Calculated properties

GeGa2Sb2S7 (space group P3m1) was studied in HSE06, where its computed lowest direct bandgap equals 1.115 eV.